First-principles data

Within LDA, PCl3 [P6_3] (pressure: 1.5 GPa) is found to have a V/N of 23.1 Å^3/atom. Within r²SCAN, PtRb2F4Cl2 [I4/mmm] is found to have a min. optical phonon freq. at Γ (imag. as negative) of -35.23 cm⁻¹, an orientationally averaged electronic relative permittivity εr,∞ of 2.684, a directionally averaged long-wavelength refractive index of 1.638 and an extraordinary minus ordinary refractive index of 0.193. MoHfSi2C4 [P3m1] was studied in SevenNet-l3i5 (machine-learned potential), where its min. optical phonon freq. at Γ (imag. as negative) equals 56.70 cm⁻¹. Within r²SCAN, Pt2RhTi3 [P4/mmm] is found to have a V/N of 15.1 Å^3/atom. Within PBEsol, RbClF2 [R-3m] is found to have a min. optical phonon freq. at Γ (imag. as negative) of 65.42 cm⁻¹, an orientationally averaged electronic relative permittivity εr,∞ of 2.060, a directionally averaged long-wavelength refractive index of 1.435 and an extraordinary minus ordinary refractive index of 0.235. Within MACE-MPA-0 (machine-learned potential), AlIn3O6 [R-3] is found to have a formation enthalpy of -2.07 eV per atom. InSc3B4 [Pmmm] was studied in HSE06, where its calculated Eg equals 0.00 eV. Within PBEsol, PdTe5 [P2/m] (+5.4% shear strain between [100] and [010]) is found to have a density of states N(E) averaged over approximately EF ± 0.2 eV of 0.419 states/eV per atom, a strain energy per atom of 9.128 meV/atom and a shear stress of 1.872 GPa.